Calculated properties

S at the Σ27 (115) symmetric tilt grain boundary (tilt axis [1-10]) in fcc Cu, one solute atom per 1.00 nm² by r2SCAN (remark: this method missed its lab check) -> segregation energy from a substitutional site in bulk Cu (negative if bound) (most stable site) -0.35 eV